| compound | space group | system | method | lattice thermal conductivity (a) [W/(m K)] | lattice thermal conductivity (b) [W/(m K)] | lattice thermal conductivity (c) [W/(m K)] |
|---|---|---|---|---|---|---|
| CrSnO4 | C2/m | at 600 K | r2SCAN+U | 8.6 | 12 | 17 |